{"formula": "AlPb4Ca5", "sg": "P4/mmm", "xc": "PBEsol", "mean density of states in a window of roughly ±0.2 eV centred on EF [states/eV per atom]": 0.394, "arithmetic mean of the Voigt and Reuss shear moduli [GPa]": 16.86, "polycrystalline Young's modulus (Hill) [GPa]": 44.16, "elastic stiffness constant C11 [GPa]": 53.55, "elastic stiffness constant C12 [GPa]": 27.24, "elastic stiffness constant C13 [GPa]": 34.08}
{"formula": "MnTiTe4", "sg": "P-3m1", "case": "+3% biaxial strain parallel to (0001)", "xc": "BEEF-vdW", "E_strain [meV per atom]": 8.719, "mean in-plane normal stress in the tension-positive convention [GPa]": 1.639}
{"formula": "TiZr2HfO8", "sg": "C222", "case": "-1.5% biaxial strain parallel to (010)", "xc": "MACE-MPA-0 (machine-learned potential)", "E_strain [meV per atom]": 4.679, "mean in-plane normal stress in the tension-positive convention [GPa]": -3.596}
{"formula": "PtLaPO", "sg": "P4/nmm", "xc": "r2SCAN", "cell volume per atom [Å^3/atom]": 18.1}